## InTaOBr4 (space group P1), neutral H interstitial, 28-atom cell
hybrid DFT (HSE06) results
computed width of the largest electronic gap close to EF: 1.309 eV
computed energy of the lowest unoccupied state relative to the highest occupied state: 0.000 eV

## MgNiO3 (space group #148), (0001)-oriented surface, 9.0 Å film
r2SCAN+rVV10 results
electron affinity χ: 6.35 eV

## MgAu7Al2 (space group I4/mmm), (110) surface, 8.5 Å film
HSEsol results
computed band gap: 0.00 eV

## Mg2Cd2S3Te (space group #160), neutral point defect V(Cd) (site 1 of 2), 32-atom cell
DFT (LDA) results
remark: doubtful
net μ_spin per cell: 0.000 μB

## Ni4Ag3In3 (space group P-3m1), neutral C interstitial, 30-atom cell, from the pure elements
DFT (PBEsol) results
formation energy: 0.52 eV

## HfTaSnSe6 (space group #156), point defect Nb(Ta), 1 in 4
SCAN results
remark: doubtful: it includes the strain energy of another functional's geometry
substitution energy: -0.33 eV

## LuF3 (space group #221)
WC results
computed band gap: 6.45 eV

## SrMgZn, (001)-oriented film, about 8 Å thick (on the ordered crystal's own axes), with Eu for the outermost Sr
hybrid DFT (HSE06) results
magnetization M: 2.42 Bohr magnetons per atom

## InGa7P8 (space group #38), neutral point defect In(Ga) (site 4 of 4), 32-atom cell, from the pure elements
DFT (r2SCAN) results
formation energy: 0.66 eV

## Fr2HgF2Cl2 (space group I4/mmm), (100) surface, 9.9 Å film
HISS results
electron affinity χ: 2.31 eV

## Pb2Sn2Te3Se (space group #8)
hybrid DFT (HSE06) results
remark: doubtful: it includes the strain energy of another functional's geometry
mixing energy relative to PbSnSe2 and PbSnTe2 in the P21/m structure: 36.59 meV atom⁻¹

## GaAlO3 (space group #8), neutral point defect Ga(Al) (site 1 of 3), 30-atom cell
hybrid DFT (HSE06) results
average outward displacement of the defect's nearest neighbors: 0.052 angstrom
max. displacement of host atoms: 0.059 angstrom